Computed values

Calculations on VTiGaBi2O9 (Cm) (element: V) with r2SCAN yield an average screening-induced shift of the vanadium 2p3/2 level of 1.32 eV.